- Ru(CH3NC(CH2)NCH3)(Me-amd) adsorbed on Ru(10-11), Me-amd: N,N'-dimethylacetamidinate: optB88-vdW//rev-vdW-DF2 (remark: the same calculation in rev-vdW-DF2 missed its lab check) formation energy referenced to solid Ru and gas-phase CH₄, NH₃ and H₂ 5.27 eV
- Mo(C6H6)(CO)2 adsorbed on Mo(110): optB88-vdW//rev-vdW-DF2 (remark: the same calculation in rev-vdW-DF2 missed its lab check) formation energy referenced to solid Mo and gas-phase CH₄, H₂O and H₂ 5.85 eV
- adsorbed N atom on CN-precovered Rh(111), CN precoverage 2.0 × 10¹⁴ cm⁻², 1.01 nm² of surface per periodic cell: rev-vdW-DF2 (remark: this method missed its lab check on clean surfaces) energy of formation from NH₃(g) and H₂(g) 0.42 eV, E_ads − E_ads(clean surface), positive if weaker 0.07 eV
- N_O in low-density a-InGaZnO₄ (4.75 g/cm³), O site originally coordinated by two Ga (1.83, 1.85 Å) and one Zn (1.90 Å), Fermi level at the CBM, referenced to ½N₂ and ½O₂: HISS (remark: a learned potential made the glass; not checked against measurements, and a related check on crystals missed; one site in one model; includes a lasting rearrangement of the glass) defect formation energy, q = +1 6.82 eV